Calculated properties

Compound; Space group; Case; Functional; Remark; Result
Ge1 Sc2(100) slab; P4/nmm, No. 129; 10.1 Å slab; r2SCAN+rVV10; -; density of electronic states g(E) within roughly 0.2 eV on either side of the Fermi level 0.878 states/eV per atom
Ca2 Mg1 Pt2; -; (100)-oriented film, about 9 Å thick, with barium in place of the outermost calcium; optB88-vdW; doubtful; density of electronic states g(E) within roughly 0.2 eV on either side of the Fermi level 0.452 states/eV per atom
Mg4 Zr5(100) slab; I4/mmm, No. 139; 14.1 Å slab; hybrid DFT (HSE06); -; density of electronic states g(E) within roughly 0.2 eV on either side of the Fermi level 0.818 states/eV per atom
ordered Hf0.4Zr0.6N(001) slab; I4/mmm, No. 139; 11.3 Å slab; DFT (r2SCAN); -; density of electronic states g(E) within roughly 0.2 eV on either side of the Fermi level 0.326 states/eV per atom
Al1 Pt1 Y2(110) slab; P4/mmm, No. 123; 10.0 Å slab; r2SCAN+D3(BJ)+SOC; -; density of electronic states g(E) within roughly 0.2 eV on either side of the Fermi level 0.593 states/eV per atom
Ge1 Ru1 Sc2 Si1(010) slab; C2/m, No. 12; 8.1 Å slab; DFT-PBEsol; -; density of electronic states g(E) within roughly 0.2 eV on either side of the Fermi level 0.883 states/eV per atom
C4 Ta2 Ti1 W1; -; (100)-oriented film, ca. 9 Å thick; DFT-PBEsol; doubtful; density of electronic states g(E) within roughly 0.2 eV on either side of the Fermi level 0.406 states/eV per atom
Nb1 Ru3; -; (0001)-oriented film, ca. 9 Å thick; DFT (r2SCAN); -; density of electronic states g(E) within roughly 0.2 eV on either side of the Fermi level 0.933 states/eV per atom
Sb1 Sc2 Te1; R-3m, No. 166; -; TASK; -; "density of electronic states g(E) within roughly 0.2 eV on either side of the Fermi level 0.507 states/eV per atom; average band velocity magnitude at E_F 4.961 10⁵ m/s"
Pt2Cu; Cmcm; (001) surface, 3.9 Å film; rMS-RPBEl; -; density of electronic states g(E) within roughly 0.2 eV on either side of the Fermi level 1.236 states/eV per atom
Ag6 Al1(101) slab; I4/mmm, No. 139; 8.7 Å slab; r2SCAN+SOC; doubtful; density of electronic states g(E) within roughly 0.2 eV on either side of the Fermi level 0.296 states/eV per atom
Au1 Zr3(110) slab; P4/mmm, No. 123; 6.8 Å slab; DFT (r2SCAN); -; density of electronic states g(E) within roughly 0.2 eV on either side of the Fermi level 1.305 states/eV per atom